Simulation summary

Q: What does r²SCAN give for orthorhombic silver gallium selenide?
A: The CBM effective mass is 0.10 m_e.

Task: estimate the PET-OMat-S (machine-learned potential) result for Nb3VCu8 (C2/m).
Answer: E_f 0.12 eV atom⁻¹

Task: estimate the r²SCAN+rVV10 result for a vanadium dopant on a Ti site in TiTaAlC (#187) (1 in 8).
Answer: density of electronic states g(E) within roughly 0.4 eV on either side of the Fermi level 0.334 states/eV per atom

Q: What does vdW-DF3-opt2 give for Ta2Ti3Pt3 (Cmmm) (remark: doubtful: it includes the strain energy of another functional's geometry)?
A: The excess enthalpy over a mechanical mixture of Cmmm Ta5Pt3 and Cmmm Ti5Pt3 is 2.632 meV/atom.

Q: What does LDA give for a neutral vacant Ga site in InGaAl4Sb6 (#6) (48-atom cell, from the pure elements) (remark: doubtful: it includes the strain energy of another functional's geometry)?
A: The E_f is 2.38 eV.

Task: estimate the HSE06 result for As substituting for Te in Cd3HgSe2Te2 (Cmm2) (1 in 8).
Answer: theoretical max. energy gap near EF 0.796 eV and theoretical energy separation between the highest filled and lowest empty states 0.000 eV

Q: What does PBEsol+D3 give for Ba2CaAlGaP4 (#8) (remark: doubtful: it includes the strain energy of another functional's geometry)?
A: The E_f is -1.02 eV atom⁻¹.

Q: What does r²SCAN give for a neutral Sc antisite on the Sb site in Sc10Ga3Sb3 (#189) (32-atom cell, from the pure elements)?
A: The E_f is 3.96 eV.

Task: estimate the SevenNet-0+D3(BJ) (machine-learned potential) result for a neutral F interstitial in BiGaSe3 (#2) (30-atom cell, from the pure elements).
Answer: E_f -2.36 eV

Task: estimate the PBEsol result for HfWN (#156).
Answer: incompressibility 262 GPa

Q: What does r²SCAN give for Hf4Pt2NiPdGe4 (#8) (remark: doubtful)?
A: The CBM effective mass is 1.06 m_e.

Q: What does r²SCAN give for CdHg4S2Se3 (100) (#44) (8.5 Å film)?
A: The electron affinity (EA) is 4.73 eV.